Computed values

formula & space group & system & method & net spin on the atom (in its Voronoi cell) [electrons] \\
\hline
monoclinic HfO$_{2}$ & P2$_{1}$/c & $\mathrm{Sr_{Hf}}$–$\mathrm{W_{Hf}}$, charge -2, spin 1, about C1 symmetry, nucleus: W with 7 O at 1.95 to 2.24 Å, part of the defect and with the most spin & r2SCAN on HSE06 geometries & 1.437 \\